Computed values

formula & space group & system & method & electron-phonon resistivity at 300 K [μΩ·cm] \\
\hline
BaNiSn2Ge & I4mm & in the SrNiSn2Ge lattice & DFT-r2SCAN & 23.1 \\